{"compound": "Pt(MeCp)Me3 adsorbed on Ru(0001), with a full layer of H in fcc hollows", "system": "undissociated, 0.99 molecules/nm²", "method": "r2SCAN+rVV10", "shortest nonbonded distance from H of the adsorbed species to Ru of the substrate surface [angstrom]": 2.93, "largest change in platinum-carbon bond length on adsorption [angstrom]": 0.015}